r2SCAN+rVV10 gives a neutral P atom on N's site in InN (0001) surface, 2×2, In adatoms, otherwise adsorbate-free (1.30 nm² cell) a mean bond length ⟨d(P–host)⟩ for P at a site in the 6th atomic layer of 2.44 Å.